First-principles data

ZrSnSe4 (P-4m2, #115)
functional: PBE
D_calc: 5.654 g/cm³
avg. NN distance rNN: 2.682 Å
cell parameter a: 4.632 Å
cell parameter along the c axis: 7.198 Å
⟨dNN⟩ (Se site, 2-fold coordination): 2.682 Å

NbZrO4 (P-4m2, #115)
functional: PBE
D_calc: 6.166 g/cm³
avg. NN distance rNN: 2.059 Å
cell parameter a: 3.594 Å
cell parameter along the c axis: 5.174 Å
⟨dNN⟩ (Nb site, 4-fold coordination): 2.044 Å

Cs2LiAlI6 (P4/mmm)
functional: PBE
D_calc: 4.212 g/cm³
avg. NN distance rNN: 3.054 Å
cell parameter a: 5.880 Å
cell parameter along the c axis: 12.10 Å
⟨dNN⟩ (Li site, 6-fold coordination): 3.101 Å

cubic BaZrO3 (Pm-3m, #221), -0.8% uniaxial strain along [110]
functional: PBEsol
D_calc: 6.264 g/cm³
avg. NN distance rNN: 2.261 Å
min. Zr–1NN distance: 2.090 Å
distance from zirconium to the furthest atom in its first coordination sphere: 2.098 Å
mean transverse strain ε_trans: 0.210 %
expt.: unstrained BaZrO3 (cubic, Pm-3m): density = 6.26 g/cm³ (theoretical (X-ray) density)

ordered Ge0.5Sn2.5N4 (I-4, #82)
functional: PBE
D_calc: 6.300 g/cm³
avg. NN distance rNN: 1.996 Å
cell parameter a: 7.479 Å
cell parameter along the c axis: 7.335 Å
⟨dNN⟩ (Sn site, 4-fold coordination): 2.070 Å

AlMoCo6 (P4/mmm, #123)
functional: LDA
D_calc: 9.342 g/cm³
avg. NN distance rNN: 2.455 Å
cell parameter a: 3.505 Å
cell parameter along the c axis: 6.895 Å
⟨dNN⟩ (Mo site, 12-fold coordination): 2.469 Å

Re3FeSi4 (R3)
functional: PBE
D_calc: 11.40 g/cm³
avg. NN distance rNN: 2.380 Å
cell parameter a: 6.708 Å
cell parameter along the c axis: 8.153 Å
⟨dNN⟩ (Re site, 13-fold coordination): 2.714 Å

MnCoPd3Pt3 (Pmm2, #25)
functional: PBE
D_calc: 14.26 g/cm³
avg. NN distance rNN: 2.738 Å
cell parameter a: 3.894 Å
lattice constant b: 3.894 Å
cell parameter along the c axis: 7.819 Å
⟨dNN⟩ (Pt site, 12-fold coordination): 2.757 Å